DFT results

Q: What does HSE06 give for substitutional Y on the Ge site neighboring an interstitial H atom in quartz-type GeO2 (lowest-energy structure taken separately for each charge) (remark: not checked against measurements)?
A: The change in defect formation energy at -1.5% volumetric strain under hydrostatic deformation, charge state 0 is 84 meV, the change in defect formation energy at +1.5% volumetric strain under hydrostatic deformation, charge state 0 is -88 meV, the change in defect formation energy at -2% biaxial strain in the (001) plane for charge state 0 is 159 meV, the change in defect formation energy at +2% biaxial strain in the (001) plane for charge state 0 is -191 meV, the E_form(ε = -1%) − E_form(ε = 0), uniaxial σ ∥ [100], q = 0, lowest-energy orientation is -26 meV and the E_form(ε = +1%) − E_form(ε = 0), uniaxial σ ∥ [100], q = 0, lowest-energy orientation is -76 meV.

Q: What does PBEsol give for the band of the Pt-C stretch of CH3 bonded to Pt (mixed with the Pt-C stretch of CH3 bonded to two Mo and Pt; one mode per cell) at the reacting site after the step Pt(MeCp)Me3 → Pt(MeCp)Me2* + Me* on bare Mo(110) (1.1 nm² cell) (remark: such values missed their lab check in r2SCAN+rVV10; other bonds also changed, which the equation doesn't show; the product may have lower forms)?
A: The ν̃_harm is 487 cm⁻¹.

Q: What does r2SCAN give for substitutional Ti on the Ta site in hexagonal Ta5N6 (P63/mcm, no. 193) (most favorable crystallographically distinct site) (remark: not checked against measurements; the ideal crystal is unstable in this method)?
A: The solution energy of Ti relative to bulk Ti and bulk Ta is -1.90 eV.

Task: estimate the one-shot HSE06 on r2SCAN+rVV10 orbitals and geometries result for a free-standing (-111) slab of monoclinic (P21/c) ZrO2 with 6 cation layers (bare, Nb_Zr (1) and N_O (1) per 44 Å² cell, both in the first subsurface cation layer) (remark: the same calculation in r2SCAN+rVV10 missed its lab check).
Answer: E_seg, energy with the dopant at the segregated site minus that with it at the film center -0.167 eV per Nb

Task: estimate the HISS result for substitutional F on the O site neighboring substitutional In on the Hf site in monoclinic HfO2 (3-coordinate O site, mean O–Hf bond length 2.08 Å, spin-only moments 1 μB (charge +1) and 0 μB (charge 0)) (remark: the host also self-traps holes; from an extrapolated curve; such barriers missed their lab check, and real ones can be far lower).
Answer: classical barrier for hole capture at charge state 0 (configuration-coordinate diagram) 0.05 eV and Marcus barrier height for hole trapping at the defect with charge 0 0.05 eV

Task: estimate the rev-vdW-DF2 result for an ordered monolayer of the thiol C18H38S (R-SH → RS* + ½ H2, R = octadecyl) on bare CoSi2(111), ending in a Si-Co-Si trilayer (remark: this kind of calculation missed its lab check).
Answer: SAM packing density with the lowest energy per adsorbate (3.28 vs 4.1 vs 5.47) 3.28 molecules/nm²

Q: What does r2SCAN give for substitutional Zr on the Y site neighboring interstitial O in cubic Y2O3 (Ia-3, no. 206) (charge -1, on the Y site with 6 O at 2.25 to 2.33 Å, atom: Y with 7 O at 2.25 to 2.45 Å, 2.3 Å from the defect)?
A: The Y Bader charge q (ground state) is 2.22 e and the change in Y Bader charge relative to the perfect crystal is 0.02 e.

Q: What does PBEsol give for one W atom adsorbed on the Ti(0001) slab with an applied equibiaxial tensile strain of 1.5% (remark: not checked against measurements; functionals disagree on its spin)?
A: The hopping diffusion barrier E_hop along the lowest-barrier direction is 0.163 eV and the activation barrier for atomic exchange between the adatom and the surface layer is 0.363 eV.

Task: estimate the r2SCAN result for an O vacancy with added N near the interface of monoclinic HfO2(001) on amorphous SiO2 (a-SiO2 side of interface 1, d = 0.6 Å) (remark: one site in one model; shallow levels aren't counted; the defect moves or rebonds away from this site; includes a wider rearrangement of the stack; a more oxidized form may be more stable; its depth differs with its charge).
Answer: most stable charge state for E_F at the valence band maximum of monoclinic HfO2 3 e and stable charge state at E_F = E_CBM of monoclinic HfO2 -1 e

Q: What does r2SCAN give for an In atom (bonded to 6 O; 3.48 Å from the defect) at an O vacancy (charge 0; the missing O was bonded to 1 In and 2 Zn; nearest metals Zn at 1.7 Å, In at 1.8 Å, Zn at 2.4 Å, In at 3.5 Å and In at 3.5 Å) in non-crystalline In-Zn oxide of metal composition In:Zn = 2:1 (remark: not checked against measurements; a learned potential made the glass; includes a lasting rearrangement of the glass; with the core hole its sign may differ)?
A: The initial-state In 1s core-level binding energy shift relative to the In average in the defect-free film is 0.32 eV and the ΔE_B(In 1s, initial state) with respect to the same site in the defect-free cell is 0.17 eV.

Q: What does PBEsol ΔSCF on r2SCAN+rVV10 geometries give for an N atom (in FN; bonded to F, and to 4 Cu of the surface) of reacted NF3 (split into FN (on Cu) and 2 × F (on Cu)) on bare Cu(100) surface (adsorbate coverage of 0.99 per nm²) (remark: not checked against measurements; other products may be lower)?
A: The E_B(N 1s) + Φ(adsorbate-free surface) − E_B(N 1s of N bonded to 3 F in gas-phase NF3) is -10.83 eV.

Task: estimate the HSE06 ΔSCF on r2SCAN geometries result for a Zn atom (neighbours O at 2.01, 2.01 and 2.08 Å; H at 1.73 Å; nearest metal Zn at 3.05 Å; 1.73 Å from the defect) at an O vacancy holding one H (charge +1; as H on metal; the missing O was bonded to 2 In and 2 Zn; nearest metals Zn at 2.0 Å, In at 2.3 Å, In at 2.3 Å, Zn at 3.0 Å and Zn at 3.1 Å) in amorphous indium gallium zinc oxide with an atomic ratio of In:Ga:Zn = 2:1:3 (remark: not checked against measurements; a learned potential made the glass; without the cell's charged background, about 0.2 eV higher per unit of positive charge).
Answer: Zn 2p BE shift vs. mean Zn BE of the defect-free film 0.59 eV

Task: estimate the r2SCAN on r2SCAN+rVV10 geometries result for intact adsorbed Al(NMe2)3 on OH/H-terminated Si(100)-(2×1) (one of each per dimer, all OH on the same side of the dimer row) (adsorbate coverage of 0.85 per nm²) (remark: the surface is metastable, as it has a lower form; at best metastable, as a reacted form is lower).
Answer: adsorbate-induced vacuum level shift relative to the adsorbate-free surface 0.30 eV

Q: What does r2SCAN ΔSCF on r2SCAN+rVV10 geometries give for a surface Al atom (bonded to 3 N, and to Cl of the adsorbate; 1.5 Å below the adsorbate-free surface's top heavy atom) beside reacted SiH2Cl2 (split into ClFH2Si (with F from the slab, with no bond to the surface) and Cl (on Al)) on AlN(10-10), with one F on each top Al and one H on each top N (adsorbate coverage of 1.08 per nm²) (remark: its lab check passed, but had no case like this; its calibration, in a metal, may not carry over; other products may be lower)?
A: The Al 2p3/2 binding energy (referenced to the vacuum level of the adsorbate-free surface, calibrated to one measured line) is 80.41 eV.

Task: estimate the LDA result for GaN, layered hexagonal, buckling suppressed by constraint, cation-site dopants Ca (8.33%) and Ti (8.33%) (epitaxially strained to the (0001) plane of the wurtzite phase at +2% biaxial strain, single Ga40Ca4Ti4N48 SQS) (remark: not checked against measurements).
Answer: relative energy with respect to the wurtzite film 345.5 meV per formula unit

Task: estimate the TASK result for phosphorus vacancy near the heterointerface of pseudomorphic In0.5Ga0.5P grown on GaAs(001) (0.7 Å from interface 1 on the In0.5Ga0.5P side, at a site with 3 Ga and 1 In nearest neighbours) (remark: one site in one model; not converged with the cell's size; the same calculation in HSE06 missed its lab check).
Answer: 0/-1 trap level above the GaAs valence band edge 0.67 eV

Q: What does r2SCAN+rVV10//rev-vdW-DF2 give for the surface reaction RuCl2(CO)3(ads) → RuCl2(CO)2(ads) + CO(ads) on C2H5-covered Ru(0001) (3.9 C2H5 per nm²) (1.02 nm² surface supercell) (remark: the same calculation in rev-vdW-DF2 missed its lab check on clean surfaces' barriers)?
A: The barrier height from the adsorbed reactant to the transition state is 0.36 eV, the apparent activation energy relative to the gas-phase reactant is -4.37 eV and the TS energy shift, covered minus clean surface, gas-referenced is 0.85 eV.

Q: What does r2SCAN+rVV10 + transition-state theory with a kT/h prefactor give for a •C≡Si_3 centre near the polar-face 4H-SiC/SiO2 interface (0.8 Å into the 4H-SiC from interface 2, the C face, (000-1), of 4H-SiC against SiO2, total charge 0, reaction: C-H + HF → C-F + H2) (remark: one path at one site in one model; an end point may not be fully relaxed; not checked against measurements)?
A: The log10 of the zero-point-energy-corrected forward reaction frequency in Hz (s⁻¹) at 125 °C is -47.9, the log10 of the zero-point-energy-corrected forward reaction frequency in Hz (s⁻¹) at 400 °C is -22.8, the log10 of the ZPE-corrected reverse rate constant in s⁻¹ at 125 °C is -23.9 and the log10 of the ZPE-corrected reverse rate constant in s⁻¹ at 400 °C is -8.7.

Task: estimate the HSE06 on r2SCAN geometries result for an O atom (bonded to 2 In and 1 Zn; 3.71 Å from the defect) at interstitial H (charge +1; as a hydroxyl; nearest metals In at 2.7 Å, In at 2.8 Å, In at 3.0 Å, Ga at 3.2 Å and Ga at 3.3 Å) in InGaZnO4 in a low-density amorphous state at 5.53 g/cm³ (remark: such values missed their lab check; a learned potential made the glass; includes a lasting rearrangement of the glass).
Answer: NQCC C_Q for ¹⁷O 5.66 MHz

Q: What does HSE06 give for substitutional Nb on the Zr site neighboring substitutional Y on the Zr site in monoclinic ZrO2 (P21/c, no. 14) (charge -1, spin 1/2, about C1 symmetry, nucleus: Zr with 7 O at 2.05 to 2.28 Å, 3.42 Å from the atom with the most spin) (remark: not checked against measurements)?
A: The ⁹¹Zr quadrupole coupling constant C_Q is -23.4 MHz and the η_Q is 0.08.

Task: estimate the RPBE//rev-vdW-DF2 result for the reaction SiCl3OH* → SiCl2OH* + Cl* on Mo/Si-terminated tetragonal MoSi2(110) (remark: not checked against measurements).
Answer: Δ_rE for separately adsorbed species -0.46 eV

Task: estimate the LAK on r2SCAN geometries result for an H atom (neighbours Zn at 1.67 Å (which has 3 O), Zn at 1.80 Å (4 O); nearest O at 2.71 and 2.86 Å) at interstitial H (charge -1; as H on metal; nearest metals Zn at 1.7 Å, Zn at 1.8 Å, Zn at 2.9 Å, Zn at 3.0 Å and Ga at 3.1 Å) in non-crystalline Ga-Zn oxide of metal composition Ga:Zn = 1:5 (remark: such values missed their lab check, which had only other elements; a learned potential made the glass; usually not the lowest form at this charge).
Answer: C_Q(²H) 0.058 MHz and asymmetry parameter η of the electric field gradient tensor 0.26

Task: estimate the ωB97X-D3(BJ) result for the transition state for conversion of SiHCl3 and CH3CH2OH into SiHCl2OCH2CH3 and HCl by homogeneous vapor-phase protonolysis (via the spin-singlet route).
Answer: r(H–Cl) for the bond being formed 1.72 angstrom and Mayer bond index for the forming H-Cl bond 0.38

Task: estimate the r2SCAN on HSE06 geometries result for substitutional Ta on the Ga site in monoclinic Ga2O3 (charge +1, spin 1/2, on the Ga site with 6 O at a mean 2.00 Å, about Cs symmetry, nucleus: Ga with 4 O at 1.82 to 1.90 Å, 3.38 Å from the atom with the most spin) (remark: sensitive to the k-mesh).
Answer: e²qQ/h for ⁶⁹Ga 21.3 MHz and ∫(ρ↑ − ρ↓) dV over the atom's Voronoi cell 0.002 electrons